Simulation summary

When a C atom (in C3H7Si; bonded to 2 H and Si, and to 3 Ti of the surface; one of 2 alike) of reacted SiMe3Cl (split into C3H7Si (on Ti), 2 × H (on Ti) and Cl (on Ti)) on clean Ti(0001) (coverage 0.84 per nm²) is calculated with RPBE ΔSCF on r²SCAN+rVV10 geometries (remark: its lab check passed, but had no case like this; other products may be lower), the C 1s BE (vs. EF, one-point calibration to experiment) is 283.61 eV.
We ran spin-polarized r²SCAN+rVV10 on geometries relaxed without spin on a wurtzite Al0.67Sc0.33N(0001) thin-film capacitor with its top and bottom Pt(111) electrodes shorted together (8 cation planes thick, ordered alloy with zigzag chains of the rarer cation, fcc Pt strained to fit the film, abrupt single-domain model, polarized from bottom to top, with one added H atom in the top electrode, one per 55 Å², neutral cell) (remark: not checked against measurements) and found that its formation energy of the added H, relative to H2 at 0 K, uncorrected is 0.11 eV.
When an ordered monolayer of the phosphonic acid C12H27O3P (R-PO(OH)2 → RPO3H* + H*, R = dodecyl, H* on a surface anion) on bare (110)-oriented RuO2 surface (3.4 molecules per nm², 2 per cell) is calculated with BEEF-vdW on rev-vdW-DF2 geometries (remark: not checked against measurements; r2SCAN+rVV10's magnetism here may be an artefact), the work function of the unfunctionalized surface is 5.79 eV.
We ran PBE0-D3(BJ)//ωB97X-D3(BJ) on an intermediate of the gas-phase ligand exchange Ti(CH3)Cl3 + AlI3 → Ti(CH3)Cl2I + AlClI2 (singlet, with both the old and the new bonds) (remark: not checked against measurements) and found that its relative enthalpy at 298 K (vs. separated reactants) is -62.9 kJ mol⁻¹.
When oxygen interstitial defect in a-In-Zn-O, In/Zn = 1/3 (at a site where it rests at charge 0 as a peroxide ion, with O bonded to Zn at 2.01 Å, Zn at 2.09 Å, In at 2.21 Å, and O bonded to Zn at 1.97 Å, In at 2.15 Å) is calculated with HISS (remark: a learned potential made the glass; not checked against measurements, and a related check on crystals missed; one site in one model), the transition level (0/2-) below Ec is 0.79 eV and the transition level (0/2-) above Ev is 2.25 eV.
When SiH3CH3 adsorbed on Si-terminated CoSi2(111) precovered with 5.4 Co per nm² (1.12 nm² cell) is calculated with rev-vdW-DF2 (remark: this method missed its lab check on clean surfaces; an adsorbed state may be short-lived; it may split as it lands; it binds differently on the clean surface), the adsorption energy penalty vs. the clean surface (positive = weaker binding) is -1.54 eV.
We ran RPBE//r²SCAN+rVV10 on the reaction H2O(g) → O(surface) + H2(g) on initially bare Ir(100), after adsorbing 0.9 O per nm² (1.18 nm² cell) (remark: r2SCAN+rVV10 missed its lab check) and found that its mean ΔE_rxn from zero up to this coverage is 0.72 eV.
When the selenium recoil atom in tungsten(IV) selenide (WSe2) (2H polytype, bonded to 3 W, 150-atom cell at 0 K, at r2SCAN+rVV10's lattice, kicked along [-0.11 -0.89 1 -0.55], 104° from pointing at a bonded neighbour, on a line that passes 1.2 Å from the Se atom 4.9 Å ahead, one trajectory after a recoil of 11.9 eV) is calculated with r²SCAN molecular dynamics (remark: may be off, as a trajectory didn't conserve energy well), the kinetic energy of the primary knock-on atom at 694.47 fs is 0.08 eV and the kinetic energy of the primary knock-on atom at 1039.47 fs is 0.07 eV.
We ran RPBE on rescaled r²SCAN geometries on an isolated [100] wire in vacuum, 0.75 nm in diameter, of tetragonal Al3 Os2 (I4/mmm) (10 atoms per repeat, as Al6Os4) (remark: functionals differ widely on its moments) and found that its maximum magnetic moment per atomic site is 0.17 Bohr magnetons, its lowest site magnetic moment (largest moment taken as positive) is -0.12 Bohr magnetons and its Σμ_i over all atoms in the 10-atom cell is 0.07 Bohr magnetons.
When the V_Si–N complex in orthorhombic titanium disilicide (TiSi2) (Cmcm) (the lowest of the inequivalent Si sites, N next to 3 Si and 2 Ti) is calculated with r2SCAN meta-GGA (remark: not checked against measurements), the binding energy of interstitial nitrogen to the vacancy excluding ZPE (positive for attraction) is 0.58 eV and the Eb of interstitial N to the vacancy (with ZPE, Eb > 0 for attraction) is 0.59 eV.
When the reaction CH3* → CH2* + H* on Co/Si-terminated CoSi(100) with 6.8 CH3 per nm² preadsorbed (1.17 nm² cell) is calculated with r²SCAN+rVV10//rev-vdW-DF2 (remark: the same calculation in rev-vdW-DF2 missed its lab check on clean surfaces' barriers; the layer rearranges into a higher form than its reference, and a lower one may exist; the slab's lower magnetic state isn't used), the transition-state energy relative to the adsorbed reactant is 0.44 eV and the reverse activation energy relative to the separately adsorbed products is 0.13 eV.
We ran r²SCAN+rVV10 on the etch step (*N)SiCl3 + HCl(g) → *NH + SiCl4(g) (HCl breaking the last Si-N back bond; once the site has reacted with 2 HCl) on β-Si3N4(0001) with 6.0 Cl and 6.0 NH per nm² (1.50 nm² cell) (remark: not checked against measurements; includes the strain of a crowded layer) and found that its initial-state adsorption energy Ead (negative for binding) is -0.16 eV, its relative energy of the separated products (separated reactants = 0) is -1.07 eV, its E(adsorbed products) − E(separated reactants) is -1.51 eV and its energy required to desorb the volatile reaction product is 0.44 eV.
When the ligand transfer F* + CH3COCl → Cl* + CH3COF, which hands Cl to a top Zn atom (originally bonded to 4 F and 1 O) on fluorinated hexagonal wurtzite (P6_3mc) ZnO(10-10) with 11.9 F/nm² (1.34 nm² cell) is calculated with r²SCAN+rVV10 (remark: the surface is metastable, as it has a lower form), the new chlorine–zinc bond length in the product is 2.29 Å.
We ran r2SCAN meta-GGA on an Ni atom dissolved interstitially in amorphous Zr2Al2O7 (charge -1, mean over cells' lowest sites) (remark: a learned potential made the glass; charge or spin leaves the guest in some cells) and found that its net atomic charge of Ni from Bader analysis is 0.34 e and its total magnetisation is 1 Bohr magnetons.
When a surface O atom (bonded to 2 Ga, and to Si of the adsorbate; level with the adsorbate-free surface's top heavy atom) beside reacted Si2H6 (split into H5Si2 (on O) and H (on Ga)) on clean β-Ga2O3(010) slab (coverage 0.73 per nm²) is calculated with PBEsol ΔSCF on r²SCAN+rVV10 geometries (remark: its lab check passed, but had no case like this; the surface is metastable, as it has a lower form; other products may be lower), the O 1s BE (vs. E_vac of the adsorbate-free surface, one-point calibration to experiment) is 537.45 eV and the ΔBE(O 1s) vs. the substrate peak is 1.02 eV.
When substitutional Al next to substitutional Al (Al_C–Al_C) in cubic carbon (C) (Fd-3m) (charge +1, spin 1/2, about Cs symmetry, nucleus: Al with 6 C at 1.86 to 2.30 Å and 1 Al at 2.19 Å, part of the defect, 1.94 Å from the atom with the most spin) is calculated with r²SCAN on HSE06 geometries (remark: the isotropic part lacks core polarization), the ²⁷Al Fermi contact coupling A_iso is -44.5 MHz and the ²⁷Al dipolar hyperfine coupling b (A∥ = a_iso + 2b) is 11.9 MHz.